{"formula": "anatase TiO2", "sg": "I41/amd", "case": "defect pair of nitrogen substituting for oxygen and nitrogen substituting for oxygen, global-minimum configuration found for each charge state", "xc": "HSE06 hybrid DFT", "remark": "an unsure charge correction; the pair may not be bound; its two charges lie on unlike sites or axes; not checked against measurements", "transition level above the valence band top at a hydrostatic volume change of +1.5% (+2/-2) [eV]": 3.025, "transition level above the valence band top at +2% biaxial strain in the (001) plane (+2/-2) [eV]": 2.955, "transition level above the valence band top at +1% strain under uniaxial stress along [100] in the most favourable orientation (+2/-2) [eV]": 3.002}